First-principles data

| crystal | space group | case | theory | result |
|---|---|---|---|---|
| Ba$_{2}$AgCu | #160 | (11-20)-oriented surface, d$_{slab}$ = 9.2 Å | PBEsol | electronic DOS in a window of about ±0.2 eV centered on the Fermi energy 0.769 states/eV per atom |
| Ag$_{4}$Si | #114 | (001)-oriented surface, d$_{slab}$ = 8.6 Å | SCC-DFTB (tight binding) | electronic DOS in a window of about ±0.2 eV centered on the Fermi energy 0.328 states/eV per atom |
| Pt$_{2}$Ag | - | (11-20) slab, ~12 Å thick ({110} of the parent cubic lattice), outermost Ag replaced by Cu | HSE06 | electronic DOS in a window of about ±0.2 eV centered on the Fermi energy 0.739 states/eV per atom |
| cubic UNi$_{2}$Sn | - | (110)-oriented surface, d$_{slab}$ = 4.5 Å | r²SCAN | electronic DOS in a window of about ±0.2 eV centered on the Fermi energy 1.103 states/eV per atom; spin polarisation in the vicinity of the Fermi level 37.57 %; max. atomic spin moment m$_{s}$ 2.354 Bohr magnetons |
| HfTaSi2C4 | P3m1 | (11-20) surface, 4.9 Å film | r²SCAN | electronic DOS in a window of about ±0.2 eV centered on the Fermi energy 0.149 states/eV per atom |
| ScNi$_{2}$Al$_{2}$ | #129 | - | vdW-DF-cx | electronic DOS in a window of about ±0.2 eV centered on the Fermi energy 0.660 states/eV per atom |
| InSnSb | R3m | - | r²SCAN+SOC | electronic DOS in a window of about ±0.2 eV centered on the Fermi energy 0.412 states/eV per atom |
| La$_{5}$Ag$_{4}$Cu | #123 | (101)-oriented surface, d$_{slab}$ = 7.2 Å | r²SCAN | electronic DOS in a window of about ±0.2 eV centered on the Fermi energy 1.129 states/eV per atom |
| ScAuZnAl | F-43m | - | MGGAC | electronic DOS in a window of about ±0.2 eV centered on the Fermi energy 0.270 states/eV per atom; Fermi-surface average of v$_{F}$ 8.868 10⁵ m/s |
| MoAl$_{4}$ | #87 | (100)-oriented surface, d$_{slab}$ = 6.5 Å | r²SCAN | electronic DOS in a window of about ±0.2 eV centered on the Fermi energy 0.546 states/eV per atom |
| ScPd2Cu | - | (100) film, about 10 Å thick ({110} on the underlying tetragonal axes), with Ag for the outermost Cu | HSE06 | electronic DOS in a window of about ±0.2 eV centered on the Fermi energy 0.322 states/eV per atom |
| ScPdAu$_{4}$ | #12 | (010)-oriented surface, d$_{slab}$ = 17.3 Å | v2-sregTM | electronic DOS in a window of about ±0.2 eV centered on the Fermi energy 0.432 states/eV per atom |
| ZrTiN | #12 | (010)-oriented surface, d$_{slab}$ = 9.5 Å | r²SCAN+rVV10 | electronic DOS in a window of about ±0.2 eV centered on the Fermi energy 0.821 states/eV per atom |
| La2Ni2GeSi | P-6m2 | - | PBEsol | electronic DOS in a window of about ±0.2 eV centered on the Fermi energy 0.953 states/eV per atom; Voigt–Reuss–Hill shear modulus 28.66 GPa; VRH Young's modulus 78.29 GPa; c$_{11}$ 144.4 GPa; c$_{12}$ 100.2 GPa; c$_{13}$ 67.31 GPa |
| CrB-type NbB | - | (100)-oriented surface, d$_{slab}$ = 8.2 Å | r²SCAN+D3(BJ)-ATM | electronic DOS in a window of about ±0.2 eV centered on the Fermi energy 0.526 states/eV per atom |
| ZrIrP | #62 | (100)-oriented surface, d$_{slab}$ = 13.0 Å | r²SCAN | electronic DOS in a window of about ±0.2 eV centered on the Fermi energy 0.327 states/eV per atom |
| Z-phase NbCrN | - | (101)-oriented surface, d$_{slab}$ = 5.5 Å | r²SCAN+rVV10 | electronic DOS in a window of about ±0.2 eV centered on the Fermi energy 0.612 states/eV per atom |
| InTeS$_{2}$ | #166 | - | PBEsol | electronic DOS in a window of about ±0.2 eV centered on the Fermi energy 0.331 states/eV per atom; Fermi-surface average of v$_{F}$ 5.644 10⁵ m/s |
| Au$_{3}$Ag$_{2}$ | #83 | (110)-oriented surface, d$_{slab}$ = 18.0 Å | PBEsol | electronic DOS in a window of about ±0.2 eV centered on the Fermi energy 0.260 states/eV per atom |
| TaNbCN | #156 | (11-20)-oriented surface, d$_{slab}$ = 7.4 Å | PBEsol | electronic DOS in a window of about ±0.2 eV centered on the Fermi energy 0.663 states/eV per atom |
| Li$_{2}$CdTl | #216 | (110)-oriented surface, d$_{slab}$ = 7.1 Å | PBEsol | electronic DOS in a window of about ±0.2 eV centered on the Fermi energy 0.394 states/eV per atom |
| ZrAg$_{4}$ | #71 | - | SCAN+rVV10 | electronic DOS in a window of about ±0.2 eV centered on the Fermi energy 0.418 states/eV per atom |
| ScAsTe | - | (010) film, about 8 Å thick (on the ordered crystal's own axes), with Bi for the outermost As | LDA | electronic DOS in a window of about ±0.2 eV centered on the Fermi energy 0.739 states/eV per atom |
| Mg3Y4Bi | R-3m | - | HSE06 | electronic DOS in a window of about ±0.2 eV centered on the Fermi energy 0.573 states/eV per atom |